Calculated properties

formula & case & functional & remark & log10 of the fractional coverage of physisorbed or chemisorbed intact molecules in equilibrium with the gas at 250 °C, not counting reactions \\
\hline
amorphous Si3N4 with 4.3 NH2 and 4.3 NH per nm² & Mo(CO)6 adsorbed on a full inhibitor layer of hexafluoroacetylacetone (enol) (bound by Hhfac + NH2* → C5HO2F6* + NH3; 1.7 per nm²), less one molecule per cell,, 1.16 nm² cell, gas at 10 Pa & transition-state theory on rev-vdW-DF2//r2SCAN+rVV10 & not checked against measurements; one patch of a glass that a learned potential made; the slab has a lower form; with estimated vibrations & -8.0 \\